Computed values

| Compound | Symmetry | Functional | Result |
|---|---|---|---|
| AgSb | #2 | DFT-r2SCAN | states at the Fermi level per eV per atom of its element (Ag 4d) 0.058; states at the Fermi level per eV per atom of its element (Sb 5s) 0.043; states at the Fermi level per eV per atom of its element (Sb 5p) 0.45 |
| Hf(BH4)4 | #215 | r2SCAN+rVV10 | electron density of states mass 2.4 m_e; effective density of conduction states at 300 K 9.2e+19 per cm³; distance to the next conduction band 0.00 eV; hole mass 1.7 m_e; hole density of states mass 3.4 m_e; effective density of valence states at 300 K 1.6e+20 per cm³ |